First-principles data

Task: estimate the DFT-LDA result for ReSeTe [No. 2] (remark: doubtful).
Answer: electron effective mass 1.78 m_e

Task: estimate the r2SCAN meta-GGA result for U3ReO12 [Im-3m] (+1.5% biaxial strain in the (110) plane).
Answer: total magnetic moment per atom 0.1 μ_B/atom